First-principles data

Formula; System; Method; Remark; Result
amorphous TiO2 with 4.1 OH per nm², carrying the product of Ru(dmbd)(CO)3 → Ru(dmbd)(CO)2* + CO; H2 adsorbed, 1.46 nm² cell; transition-state theory on optB88-vdW//r²SCAN+rVV10; "not checked against measurements; one patch of a glass that a learned potential made"; "Arrhenius activation energy of molecular desorption (250 °C) 0.15 eV; log10 of the rate constant of molecular desorption in s⁻¹ (150 °C) 11.7; log10 of the rate constant of molecular desorption in s⁻¹ (250 °C) 12.1; log10 of the rate constant of molecular desorption in s⁻¹ (350 °C) 12.3; log10 of the rate constant of molecular desorption in s⁻¹ (450 °C) 12.4"
amorphous Si3N4 with 4.3 NH2 and 4.3 NH per nm²; "dichlorobis(cyclopentadienyl)hafnium adsorbed on a full inhibitor layer of acetylacetone (enol) (bound by Hacac + NH2* → C5H7O2* + NH3; 3.4 per nm²), less one molecule per cell,, 1.16 nm² cell"; transition-state theory on HSE06-D3(BJ)//r²SCAN+rVV10; "not checked against measurements; one patch of a glass that a learned potential made; the slab has a lower form; with estimated vibrations"; "Arrhenius activation energy of molecular desorption (250 °C) 0.89 eV; log10 of the rate constant of molecular desorption in s⁻¹ (150 °C) 7.1; log10 of the rate constant of molecular desorption in s⁻¹ (250 °C) 9.1; log10 of the rate constant of molecular desorption in s⁻¹ (350 °C) 10.5"
Ru(0001) (clean surface); "bis(cyclopentadienyl)ruthenium adsorbed on a full inhibitor layer of 3-hexyne (bound by hexyne → C6H9* + ½ H2; 3.2 per nm²), in-plane cell area 1.57 nm²"; transition-state theory on rev-vdW-DF2//r²SCAN+rVV10; "not checked against measurements; with estimated vibrations"; "Arrhenius activation energy of molecular desorption (250 °C) 0.46 eV; log10 of the rate constant of molecular desorption in s⁻¹ (150 °C) 10.8; log10 of the rate constant of molecular desorption in s⁻¹ (250 °C) 11.9; log10 of the rate constant of molecular desorption in s⁻¹ (350 °C) 12.6"
a-HfO₂ with a surface OH coverage of 6.7 per nm²; "methoxo(methyl)bis(methylcyclopentadienyl)hafnium adsorbed on a full inhibitor layer of aniline (bound by aniline + OH* → C6H6N* + H2O; 4.2 per nm²), less one molecule per cell,, in-plane cell area 1.19 nm²"; transition-state theory on optB88-vdW//r²SCAN+rVV10; "not checked against measurements; one patch of a glass that a learned potential made; with estimated vibrations"; "Arrhenius activation energy of molecular desorption (250 °C) 1.02 eV; log10 of the rate constant of molecular desorption in s⁻¹ (150 °C) 6.6; log10 of the rate constant of molecular desorption in s⁻¹ (250 °C) 9.0; log10 of the rate constant of molecular desorption in s⁻¹ (350 °C) 10.5"
amorphous Al2O3 with 7.2 OH per nm²; "MoCl5 adsorbed on a full inhibitor layer of butylsilane (bound by SiH3(nBu) + H* → SiC4H11* + H2; 2.7 per nm²), less one molecule per cell,, 1.11 nm² cell"; transition-state theory on rev-vdW-DF2//r²SCAN+rVV10; "not checked against measurements; one patch of a glass that a learned potential made; the slab has a lower form; with estimated vibrations"; "Arrhenius activation energy of molecular desorption (400 °C) 1.07 eV; log10 of the rate constant of molecular desorption in s⁻¹ (250 °C) 7.8; log10 of the rate constant of molecular desorption in s⁻¹ (400 °C) 10.1; log10 of the rate constant of molecular desorption in s⁻¹ (550 °C) 11.6"
a-SiO₂ with a surface OH coverage of 4.1 per nm²; "MoOF4 adsorbed on a full inhibitor layer of acetic acid (bound by AcOH + OH* → C2H3O2* + H2O; 3.4 per nm²), in-plane cell area 1.45 nm²"; transition-state theory on ωB97M-V//r²SCAN+rVV10; "not checked against measurements; one patch of a glass that a learned potential made; the slab has a lower form; with estimated vibrations"; "Arrhenius activation energy of molecular desorption (400 °C) 1.09 eV; log10 of the rate constant of molecular desorption in s⁻¹ (250 °C) 7.4; log10 of the rate constant of molecular desorption in s⁻¹ (400 °C) 9.7; log10 of the rate constant of molecular desorption in s⁻¹ (550 °C) 11.2"
clean C54-TiSi₂(001); "tetrakis(dimethylamido)hafnium adsorbed on a full inhibitor layer of butylphosphonic acid (bound by BuPO3H2 → PC4H10O3* + H*; 3.8 per nm²), less one molecule per cell,, in-plane cell area 1.57 nm²"; transition-state theory on optB88-vdW//r²SCAN+rVV10; "not checked against measurements; the slab has a lower form; with estimated vibrations"; "Arrhenius activation energy of molecular desorption (250 °C) 1.03 eV; log10 of the rate constant of molecular desorption in s⁻¹ (150 °C) 6.8; log10 of the rate constant of molecular desorption in s⁻¹ (250 °C) 9.1; log10 of the rate constant of molecular desorption in s⁻¹ (350 °C) 10.7"
Mo(110) (clean surface); "MoCl5 adsorbed on a full inhibitor layer of N,N-dimethylaniline (bound by PhNMe2 → C8H10N* + ½ H2; 2.0 per nm²), in-plane cell area 1.54 nm²"; transition-state theory on r²SCAN+rVV10; "not checked against measurements; with estimated vibrations"; "Arrhenius activation energy of molecular desorption (400 °C) 3.11 eV; log10 of the prefactor of molecular desorption in s⁻¹ (400 °C) 18.1; log10 of the rate constant of molecular desorption in s⁻¹ (250 °C) -11.9; log10 of the rate constant of molecular desorption in s⁻¹ (400 °C) -5.2; log10 of the rate constant of molecular desorption in s⁻¹ (550 °C) -1.0"
AlN(0001), with NH2 on three in four of the top Al atoms and NH3 on the rest, carrying the product of N-H* + Mo(NtBu)2(NMe2)2 → N-Mo(NtBu)2(NMe2)* + HNMe2; H2 adsorbed, in-plane cell area 1.00 nm²; transition-state theory on HSE06-D3(BJ)//r²SCAN+rVV10; "not checked against measurements; the polar slab has an unscreened field; the precursor's own reaction is doubtful"; "Arrhenius activation energy of molecular desorption (250 °C) 0.03 eV; log10 of the rate constant of molecular desorption in s⁻¹ (150 °C) 11.4; log10 of the rate constant of molecular desorption in s⁻¹ (250 °C) 11.5; log10 of the rate constant of molecular desorption in s⁻¹ (350 °C) 11.5; log10 of the rate constant of molecular desorption in s⁻¹ (450 °C) 11.5"
hydroxylated m-ZrO₂(-111) with 4.5 bridging OH/nm²; "MoCl5 adsorbed on a full inhibitor layer of aniline (bound by aniline + OH* → C6H6N* + H2O; 2.3 per nm²), in-plane cell area 1.33 nm²"; transition-state theory on HSE06-D3(BJ)//r²SCAN+rVV10; "not checked against measurements; with estimated vibrations"; "Arrhenius activation energy of molecular desorption (400 °C) 2.59 eV; log10 of the rate constant of molecular desorption in s⁻¹ (250 °C) -7.8; log10 of the rate constant of molecular desorption in s⁻¹ (400 °C) -2.2; log10 of the rate constant of molecular desorption in s⁻¹ (550 °C) 1.3"
bare W(110); "Mo(C6H6)2 adsorbed on a full inhibitor layer of butanethiol (bound by BuSH → C4H9* + S* + ½ H2; 2.7 per nm²), 1.48 nm² cell"; transition-state theory on rev-vdW-DF2//r²SCAN+rVV10; "not checked against measurements; a structure isn't fully relaxed; with estimated vibrations"; "Arrhenius activation energy of molecular desorption (250 °C) 0.57 eV; log10 of the rate constant of molecular desorption in s⁻¹ (150 °C) 9.7; log10 of the rate constant of molecular desorption in s⁻¹ (250 °C) 11.0; log10 of the rate constant of molecular desorption in s⁻¹ (350 °C) 11.8"
Cu2O(100) with 5.6 bridging OH per nm² (a model of copper's native oxide); trimethylaluminium adsorbed, 1.43 nm² cell; transition-state theory on rev-vdW-DF2//r²SCAN+rVV10; not checked against measurements; "Arrhenius activation energy of molecular desorption (250 °C) 1.06 eV; log10 of the rate constant of molecular desorption in s⁻¹ (150 °C) 5.3; log10 of the rate constant of molecular desorption in s⁻¹ (250 °C) 7.8; log10 of the rate constant of molecular desorption in s⁻¹ (350 °C) 9.4; log10 of the rate constant of molecular desorption in s⁻¹ (450 °C) 10.5"